Calculated properties

(001)-oriented ZrTiN₂ surface in I4₁/amd, No. 141, 8.8 Å film by SCAN+rVV10 (remark: doubtful: it includes the strain energy of another functional's geometry) => E_surf 1.76 J/m2
FrSeO2F in P21/m, (010) surface, 13.2 Å film by HSE06 hybrid DFT => E_surf 0.16 J/m2
(11-20)-oriented FeCo₃Ni₄ surface in R3m, No. 160, 6.1 Å film by PET-OMat-S (machine-learned potential) => E_surf 2.42 J/m2
(001)-oriented Sc₂NO surface in C2/c, No. 15, 6.7 Å film by r2SCAN meta-GGA => E_surf 1.39 J/m2